Compound & Symmetry & Theory & HSE06 rms displacement of Ba along one axis at 298 K [Å] & Average vibrational frequency of Ba (HSE06) [cm⁻¹] \\
\hline
ZnBa$_{2}$TeO$_{6}$ & Fm$\bar{3}$m & harmonic phonons in HSE06 (as a correction to r2SCAN's) & 0.076 & 113 \\